Calculated properties

With PBEsol ΔSCF on r²SCAN+rVV10 geometries, we obtain for an N atom (bonded to 2 N, and to Al of the surface) of intact adsorbed benzotriazole on bare (0001) surface of α-Al<sub>2</sub>O<sub>3</sub> (coverage = 0.73/nm2) (remark: not checked against measurements) a core-level N 1s binding-energy shift (relative to N bonded to 2 N in gaseous benzotriazole) of 0.16 eV.
Calculations on Ni<sub>Al</sub> in w-AlN (lowest-energy configuration for each charge state) with DD-r²SCAN (remark: not checked against measurements) yield a relaxation volume (charge state -2, electron reservoir at the VBM) of 6.0 Å3, a charge-state -2 relaxation volume, Fermi level pinned to the conduction band edge of -8.1 Å3, a dE_f/dε_∥ ((001) biaxial strain, tension positive, charge state -2, E<sub>F</sub> = E<sub>VBM</sub>) of -336 meV/% and a first derivative of the defect formation energy with respect to tensile strain, [100] uniaxial stress, q = -2, Fermi level pinned at the top of the valence band of -120 meV/%.
With r²SCAN+rVV10, we obtain for atomic F on the (2×1)-reconstructed germanium (100) surface whose dimers each carry one OH and one H, with OH always on the same side of the row (adsorbate loading of 0.78 per nm²) (remark: a bond of the surface opens) an adsorbate net charge from Bader analysis of -0.77 e, an E<sub>vac</sub>(after adsorption) − E<sub>vac</sub>(before adsorption) of 0.23 eV and an absolute net spin population of the adsorbate from Hirshfeld analysis of 0.01 Bohr magnetons.
Calculations on the reaction O-H* + Ru(EtCp)(NC4H4) → O-Ru(NC4H4)* + EtCpH (Ru(EtCp)(NC4H4) = (ethylcyclopentadienyl)(pyrrolyl)ruthenium) on TiN(111) terminated by a full O overlayer where the next N plane would sit, with one H per three O (0.93 nm² periodic slab, gas held at 10 Pa) with transition-state theory on optB88-vdW//r²SCAN+rVV10 (remark: r2SCAN+rVV10 missed its lab check on sticking probabilities; the path was followed in a higher electronic state; with estimated vibrations) yield a log k (base 10, k in s⁻¹) for the surface reaction from the adsorbed state at 250 °C of -8.9.
Calculations on Se-doped InP (F-43m, 7.3×10²⁰ cm⁻³, 3.7% of P sites substituted) (non-SOC calculation, ordered array of charge-neutral dopants, undoped r2SCAN+rVV10 cell parameters) with LAK on r²SCAN geometries (remark: not checked against measurements; the Fermi level is uncertain; the sampled k-points may miss some valleys) yield an E<sub>F</sub> − E<sub>C</sub> of 0.877 eV.
Calculations on naldrettite (Pd<sub>2</sub>Sb) (r²SCAN geometry, a < c < b setting) with r²SCAN yield a mean Fermi velocity v<sub>F</sub> of 5.60 ×10⁵ m/s.
Calculations on the Rh(C<sub>2</sub>H<sub>4</sub>)<sub>2</sub>(acac) adsorbate on Rh(111) (acac: acetylacetonate) with rev-vdW-DF2 yield a d<sub>max</sub>(C-O) within the adsorbate of 1.39 angstrom.
Calculations on Ge<sub>Si</sub> in beta-Si<sub>3</sub>N<sub>4</sub> in P6<sub>3</sub>/m (defect conc. 1E20/cm³, charge 0) with HSE06 (partly with r²SCAN force constants) + T-matrix and Boltzmann transport (remark: the same calculation in r2SCAN missed its lab check; this method makes the pure crystal's conductivity far too high) yield a phonon thermal conductivity normal to the c-axis at 300 K of 83.8 W/m-K and a κ<sub>L</sub> ∥ c at 300 K of 155 W/m-K.
Calculations on one CH4 molecule in densified SiO<sub>2</sub> glass (static structure, most stable location in one simulation box, center-to-nearest-atom distance in undisturbed glass: 2.68 Å, shortest contact: H···O 2.35 Å) with r²SCAN+rVV10 (remark: the glass is a bond-switching model) yield a 7th largest harmonic wavenumber of the guest species with the host immobilized of 1350 cm^-1, a 8th largest harmonic wavenumber of the guest species with the host immobilized of 1320 cm^-1, a 9th largest harmonic wavenumber of the guest species with the host immobilized of 1320 cm^-1, a 10th largest harmonic wavenumber of the guest species with the host immobilized of 420 cm^-1, a 11th largest harmonic wavenumber of the guest species with the host immobilized of 340 cm^-1 and a 12th largest harmonic wavenumber of the guest species with the host immobilized of 250 cm^-1.
Calculations on In-substituted wurtzite AlN (16.7% cation-site substitution) (+3% biaxially strained (0001) film, disorder represented by a single Al<sub>40</sub>In<sub>8</sub>N<sub>48</sub> SQS, concerted polarization flip through the flat-layered hexagonal structure) with GGA-PBEsol (remark: the same calculation in r2SCAN+rVV10 missed its lab check; real films switch at far lower fields) yield a forward-switching intrinsic E<sub>c</sub>, from the steepest gradient of the energy–polarization path of 25.8 MV/cm and an intrinsic E<sub>c</sub> from the steepest slope of the path (backward) of 25.7 MV/cm.
Calculations on the (B<sub>C</sub> + B<sub>C</sub>) complex in 4H-SiC (4H polytype, charge -1, spin 1/2, on the quasi-cubic site of C and the quasi-cubic site of C, about Cs symmetry, nucleus: Si with 3 C at 1.89 to 1.91 Å and 1 B at 1.92 Å, 1.92 Å from the atom with the most spin, mean of 2 alike) with DD-PBE0 on HSE06 geometries yield an atomic spin population (Voronoi partitioning) of 0.002 electrons.
With r²SCAN, we obtain for the recoil ejection of GeCl from the surface of Cl-covered Si<sub>0.5</sub>Ge<sub>0.5</sub>(100)(2×1) (two Cl per dimer, one on each atom) (kick along the outward normal to the group GeCl as a whole, which has 2 Ge-Ge and 1 Ge-Si bonds to the surface and whose Ge lies 2.05 Å below the highest atom, 1.22 nm² cell at 0 K) a mean length of its Ge-Ge bonds to the surface (before the kick) of 2.45 Å, an interatomic distance in the Ge–Si bond to the surface before momentum transfer of 2.47 angstrom, a Ge-Cl bond length within the group (before the kick) of 2.17 Å and a summed Bader atomic charges of the moiety before the momentum kick of -0.11 e.
Calculations on the MoSi<sub>2</sub>(10-11) surface reaction CH<sub>3</sub>C* → CH<sub>2</sub>C* + H* (hexagonal crystal structure, Si-terminated slab) with rev-vdW-DF2 yield a C-H separation at the saddle point for the dissociating bond of 1.54 angstrom, a modulus of the imaginary harmonic frequency of the transition structure on a rigid slab of 592 cm^-1, a net adsorbate charge at the transition state from Bader analysis of -1.66 e and a ZPE difference between transition state and initial state of -0.14 eV.
With HSE06, we obtain for V_O near the m-ZrO<sub>2</sub>(001)/a-SiO<sub>2</sub> interface (4.9 Å into the amorphous SiO2 from interface 1, at a site bonded to 2 Si, Fermi level at the VBM of monoclinic ZrO2, against O2 molecules) (remark: one site in one model; not checked against measurements) a ΔE<sub>f</sub>, charge state +2 of 2.40 eV, a ΔE<sub>f</sub>, charge state +1 of 4.40 eV and a ΔE<sub>f</sub>, charge state 0 of 5.65 eV.
With RPBE, we obtain for Li<sub>Ni</sub> in fluorite-type NiSi<sub>2</sub> (remark: not checked against measurements) a defect relaxation volume of 4.8 Å3, a strain derivative of the formation energy under tensile biaxial strain in the (001) plane of -24 meV/% and a strain coefficient of the formation energy for uniaxial stress along [100], tension positive of -7 meV/%.
Calculations on an In atom (bonded to 5 O; to 6 O without the defect; 2.43 Å from the defect) at an O vacancy (charge +2; the missing O was bonded to 2 In, 1 Ga and 1 Zn; nearest metals Ga at 2.1 Å, In at 2.4 Å, Zn at 2.6 Å, In at 2.8 Å and Zn at 3.2 Å) in amorphous InGaZnO<sub>4</sub> with LAK on r²SCAN geometries (remark: such values missed their lab check, which had only other elements; a learned potential made the glass; includes a lasting rearrangement of the glass) yield a ¹¹⁵In quadrupole coupling C_Q (eQV_zz/h) of 234 MHz.
With ωB97M-V/SMD//B3LYP-D4, we obtain for the aqueous cleavage of the In-Sb bond of InCl2(H2O)-SbH2 (a cluster model of InSb) by OH⁻ (3 further explicit waters, etchant at 1 mol/L, hydrolysis) (remark: this method missed its lab check; includes the metal's uptake of water; the metal may hold too few waters) a ΔG<sub>RC</sub> relative to isolated reactants (T = 25 °C) of -36.7 kJ mol⁻¹, a Gibbs energy of the intermediate relative to the separated reactants (with the bond broken and no new group other than water on the metal, 25 °C) of 65.3 kJ/mol, a ΔG of TS2 vs. separated reactants (H transfer, 25 °C) of 84.9 kJ mol⁻¹ and a relative Gibbs energy of the post-reaction complex (25 °C, separated reactants as zero) of 14.3 kJ mol⁻¹.
With vdW-DF2, we obtain for bis(cyclopentadienyl)ruthenium adsorbed on a bare Ir(111) slab (coverage 0.98 per nm², reacted: split into RuC10H8 (on Ir) and 2 × H (on Ir), 2 C-H bonds opened) (remark: the same calculation in r2SCAN+rVV10 missed its lab check; other products may be lower) an adsorption energy with surface reaction, referenced to the gas-phase molecule (exothermic negative) of -0.73 eV.
Calculations on gaseous RhCp(OH2)⁺ (doublet, cation of: aqua(cyclopentadienyl)rhodium) with ωB97X-D3(BJ) yield a zero-point energy of 2.967 eV.
With r²SCAN, we obtain for an O atom (bonded to 2 In and 1 Ga; to 3 In and 1 Ga without the defect; 2.19 Å from the defect) at interstitial H (charge -1; as a hydroxyl; nearest metals Ga at 2.4 Å, In at 2.6 Å, In at 2.6 Å, Ga at 2.8 Å and In at 2.9 Å) in amorphous In-Ga oxide (In:Ga = 2:1) (remark: not checked against measurements; a learned potential made the glass; metals trap two of the electrons, and in HSE06 such forms are almost never as stable as charge +1; without the cell's charged background, about 0.2 eV higher per unit of positive charge; with the core hole its sign may differ) an initial-state O 1s core-level binding energy shift relative to the O average in the defect-free film of 0.04 eV and an initial-state oxygen 1s core-electron binding energy minus that of the same atom without the defect of 0.19 eV.
With a collision-limit estimate on r²SCAN-D4//PBE0-D3(BJ), we obtain for the gas-phase reaction ZnCl(OMe) → ZnCl + OMe (remark: not checked against measurements) a common logarithm of an upper bound on the high-pressure-limit rate constant in s⁻¹ at 200 °C of -17.3, a common logarithm of an upper bound on the high-pressure-limit rate constant in s⁻¹ at 300 °C of -11.2 and a common logarithm of an upper bound on the high-pressure-limit rate constant in s⁻¹ at 400 °C of -6.9.
With ωB97M-V without VV10//ωB97X-D3(BJ), we obtain for gaseous CdH2 (name: cadmium dihydride) a permanent electric dipole moment of 0.00 D.
Calculations on a freestanding ZrO<sub>2</sub> membrane with (101) faces and 5 cation layers, derived from the tetragonal P42/nmc polymorph (indexed with a = 3.6 Å, b = 3.6 Å, c = 5.2 Å, 1 × (3 O → 2 N) per face per 45 Å² cell) with r²SCAN+rVV10 (remark: not checked against measurements; it may have no barrier to the lower form; only metastable) yield an average metal–oxygen bond distance for O bonded to 4 cations on the side with the lower vacuum level of 2.18 angstrom and a mean net Bader charge of O with 4 nearest-neighbor cations at the face with the lower E<sub>vac</sub> of -1.35 e.
Calculations on SnO2 (P42/mnm) with As on 6.25% of the Sn sites (1.7×10²¹ cm⁻³) (periodic array of neutral dopants, at the undoped r2SCAN lattice, no spin-orbit coupling) with r²SCAN (remark: the same calculation in HSE06 missed its lab check) yield an electron optical mass parallel to c for the rigid-band host at equal carrier concentration of 0.399 m_0 and a rigid-band optical mass m*<sub>opt</sub> perpendicular to c of the undoped crystal at matched electron density of 0.489 m_0.